{"compound": "Ga-doped rutile TiO2 with 2 Ga replacing Ti and 1 O vacancy per 8 formula units", "system": "most stable configuration found, (001)-oriented film, 0% in-plane biaxial strain, Cm symmetry, axes of the ideal rutile cell, a ≤ b, monodomain, fixed strain, 0 K", "method": "r2SCAN+rVV10 with PBEsol's Born charges and ε∞", "remark": "this method missed its lab check; functionals disagree on whether it's polar; undoped rutile TiO2 comes out much too soft", "isotropic average of the static dielectric tensor": 217, "through-thickness static relative permittivity": 55.2, "static dielectric constant along a": 298, "static dielectric constant along b": 298, "static permittivity parallel to the c axis": 55.2}